First-principles data

- CsNb<sub>3</sub>O<sub>8</sub> in No. 12: DFT-HSE06 calculated energy band gap 4.03 eV
- ScMgNb<sub>2</sub>Al<sub>3</sub> in No. 187: DFT-r2SCAN formation energy from the elements -0.29 eV/atom
- Li<sub>7</sub>Ag<sub>2</sub>As<sub>3</sub> in No. 185: r2SCAN+rVV10 ρ<sub>calc</sub> 4.14 g/cm^3, energy above the convex hull of competing phases 13 meV per atom, cohesion energy 2.86 eV/atom
- Pt3Ga2Si4 in Imm2, (101) surface: RPBE (remark: on the Ga2Si side of (101), next to Pt and Si) dissociative adsorption barrier of gas-phase H<sub>2</sub> (RPBE) 0.92 eV, RPBE transition-state energy for H<sub>2</sub> dissociation 0.92 eV, RPBE energy of H<sub>2</sub> fragments coadsorbed on neighboring sites -0.06 eV
- Cd5(SH)S4Cl in Pmn21, (010) surface: DD-RSH-CAM, as a correction to r2SCAN+rVV10 ionisation energy (DD-RSH-CAM) 8.62 eV, EA (DD-RSH-CAM) 5.52 eV
- RbBa<sub>4</sub>O<sub>4</sub> in No. 87, compare: mixture: RPBE against the same mixture relaxed again E<sub>RPBE</sub>(compound) − E<sub>RPBE</sub>(competing-phase mixture) 109 meV per atom
- RhSbSe(211) in No. 198: r2SCAN+rVV10 (remark: may be polar) specific surface energy 1.51 J m-2
- Tl<sub>7</sub>Sc<sub>9</sub>O<sub>24</sub>(11-3) in No. 2: DFT-r2SCAN specific surface energy 0.84 J m-2